Calculated properties

r²SCAN+U run on gammaII-Li2FeSiO4 finished: zz component of the Si electric-field-gradient tensor in its principal axis system = -0.36 ×10²¹ V/m², asymmetry parameter of the electric field gradient at Si = 0.23
DFT-r2SCAN run on rhombohedral SrPdPtIn (R3m) finished: formation energy per atom = -0.75 eV atom⁻¹
DFT-r2SCAN run on Cu6Ga (R-3) finished: Cu-3d N(EF) per eV per Cu atom = 0.11, Ga-4s N(EF) per eV per Ga atom = 0.087, Ga-4p N(EF) per eV per Ga atom = 0.44
DFT-r2SCAN run on cubic MgNiSn (F-43m) finished: first-neighbor distance r(Mg–Ni) = 2.63 angstrom, first-neighbor distance r(Ni–Sn) = 2.63 angstrom
DFT-r2SCAN run on orthorhombic LaLuO3 (Pnma) finished: mean Bader basin volume V_Bader of La = 18.7 Å³, mean Bader basin volume V_Bader of Lu = 11.5 Å³, mean Bader basin volume V_Bader of O = 14.3 Å³
DFT-r2SCAN run on YCoGe3 (Cmmm) finished: product of resistivity and electron mean free path along the least favourable axis = 25.1 ×10⁻¹⁶ Ω m²
DFT-r2SCAN run on orthorhombic Sr3Cu2O5 (Immm) finished: mean-field ordering temperature = 430 K, Weiss constant θ = -297 K, energy width of the spin-wave spectrum = 401 meV, spin-wave velocity vsw (maximum) = 230 km/s
DFT-r2SCAN run on tetragonal Hf2NbPd (P4/mmm) finished: Fermi-level DOS including spin-orbit effects = 0.82 per eV per atom
r²SCAN+rVV10 shifted to the HSE06 gap run on orthorhombic Rb4AuCl3 (Cmmm) finished: static refractive index n(0) = 1.71, high-frequency dielectric constant = 2.94, n(589 nm) = 1.77, long-wavelength refractive-index anisotropy = 0.015, birefringence Δn at 589 nm = 0.027, Abbe number Vd = 17
r²SCAN+rVV10 shifted to the HSE06 gap run on triclinic C10H8N8 (P-1) finished: static refractive index n(0) = 1.93, high-frequency dielectric constant = 3.73, n(589 nm) = 2.02, long-wavelength refractive-index anisotropy = 0.662, birefringence Δn at 589 nm = 0.804, Abbe number Vd = 12
DFT-HSE06 run on monoclinic Rb3Ca2UO6 (C2/m) finished: calculated Eg^dir = 3.96 eV
DFT-r2SCAN run on orthorhombic Na2UO2(P2O7) (Pna2_1) finished: rigidity modulus = 25.4 GPa, tensile modulus = 66.7 GPa, negative ratio of transverse to axial strain = 0.31, mass per unit volume = 4.33 g/cm³, K = 57.3 GPa, universal anisotropy index A^U = 2.3
DFT-r2SCAN run on tetragonal Ta4Nb4Au (I4/mmm) finished: Drude plasma energy ħΩ_p = 4.74 eV, r.m.s. Fermi speed = 4.40 ×10⁵ m/s, λ × ρ0 = 10.4 ×10⁻¹⁶ Ω m², minimum plasma energy ħω_p = 4.20 eV, maximum plasma energy ħω_p = 5.68 eV, ρ0λ along the best axis = 7.27 ×10⁻¹⁶ Ω m²
DFT-r2SCAN run on Hf8Ti2FeSb5 (I422) finished: formation energy per atom = -0.54 eV atom⁻¹
DFT-r2SCAN run on monoclinic Na2YRhO4 (P2/m) finished: cell volume per atom = 12.0 Å³/atom
r²SCAN with spin–orbit coupling run on monoclinic CsKZrS3 (C2/c) finished: magnitude of the valence-band spin splitting = 0.00 meV, coefficient α of the SOC-induced valence-band spin splitting = 0.00 eV Å, conduction-band spin splitting = 0.00 meV, conduction-band spin-splitting coefficient α = 0.00 eV Å
DFT-r2SCAN run on monoclinic Na3NpS4 (P2/c) finished: average partial charge on sodium by Bader partitioning = 0.86 e, average partial charge on neptunium by Bader partitioning = 2.03 e, average partial charge on sulfur by Bader partitioning = -1.15 e
DFT-r2SCAN run on orthorhombic FeCo2Pt3 (Cmmm) finished: magnitude of the Fe spin magnetic moment with spin-orbit coupling = 3.39 Bohr magnetons, magnitude of the Co spin magnetic moment with spin-orbit coupling = 2.21 Bohr magnetons, magnitude of the Pt spin magnetic moment with spin-orbit coupling = 0.41 Bohr magnetons, spin contribution to the total magnetic moment with SOC = 8.66 μB per formula unit
r²SCAN+rVV10 run on rhombohedral KEuS2 (R-3m) finished: product of resistivity and electron mean free path along the least favourable axis = 269 ×10⁻¹⁶ Ω m², charge-current spin polarization Pj = 100 %
DFT-r2SCAN run on CoNi15Zn4 (P4/mmm) finished: Co-3d N(EF) per eV per Co atom = 0.99, Ni-3d N(EF) per eV per Ni atom = 0.63, Zn-3d N(EF) per eV per Zn atom = 0.021
r²SCAN+rVV10 run on monoclinic In3SnBi (P2_1/m) finished: first-neighbor distance r(In–Sn) = 2.96 angstrom, In–In nearest-neighbor distance = 3.00 angstrom, first-neighbor distance r(In–Bi) = 3.10 angstrom
r²SCAN+U run on orthorhombic ZnAlCrO4 (Imma) finished: bandgap pressure coefficient αP = 9.5 meV/GPa, calculated band-gap deformation potential dE_g/d ln V = -1.95 eV, calculated direct-gap volume deformation potential aV = -1.72 eV, logarithmic derivative of the magnetic moment with respect to volume = 0.18, K = 205 GPa
DFT-r2SCAN run on rhombohedral Y6NbO12 (R-3) finished: conduction-band effective mass = 6.60 m_0
DFT-r2SCAN run on tetragonal Ba2Mg4AuGe3 (P-4m2) finished: electron occupation of the 5p subshell per barium atom = 6.0, occupied Ba 5p band centre relative to EF = -13.73 eV, electron occupation of the 5d subshell per gold atom = 9.8, occupied Au 5d band centre relative to EF = -4.93 eV, electron occupation of the 4s subshell per germanium atom = 1.7, occupied Ge 4s band centre relative to EF = -8.05 eV
r²SCAN+U run on trigonal RbCaNpCl6 (P-31c) finished: net magnetic moment μ = 0.44 Bohr magnetons per atom
r²SCAN+rVV10 run on tetragonal CsAuBr2F (I4/mmm) finished: first-neighbor distance r(Au–F) = 1.99 angstrom, first-neighbor distance r(Au–Br) = 2.50 angstrom, first-neighbor distance r(Cs–Br) = 3.67 angstrom
DFT-r2SCAN run on LaHgGe (C2/m) finished: calculated E_gap with SO coupling = 0.00 eV
DFT-r2SCAN run on Pu2TcAu (P4/mmm) finished: average partial charge on plutonium by Bader partitioning = 0.91 e, average partial charge on technetium by Bader partitioning = -0.90 e, average partial charge on gold by Bader partitioning = -0.91 e
DFT-r2SCAN run on monoclinic Ba3Ge2Si2 (C2/m) finished: mean imaginary dielectric constant ε₂ due to interband transitions at wavelengths of 800 to 2500 nm = 19
DFT-r2SCAN run on Ti3PtAl2C (Fd-3m) finished: Ti-3d N(EF) per eV per Ti atom = 1.38, Pt-5d N(EF) per eV per Pt atom = 0.28, Al-3p N(EF) per eV per Al atom = 0.49, C-2p N(EF) per eV per C atom = 0.059
DFT-r2SCAN run on cubic CaLaCuZn (F-43m) finished: Ca-3d N(EF) per eV per Ca atom = 0.36, La-5d N(EF) per eV per La atom = 1.09, La-4f N(EF) per eV per La atom = 0.12, Cu-3d N(EF) per eV per Cu atom = 0.097, Zn-3d N(EF) per eV per Zn atom = 0.008
DFT-r2SCAN run on monoclinic Au2ZnSn (P2_1/m) finished: first-neighbor distance r(Au–Zn) = 2.64 angstrom, first-neighbor distance r(Au–Sn) = 2.77 angstrom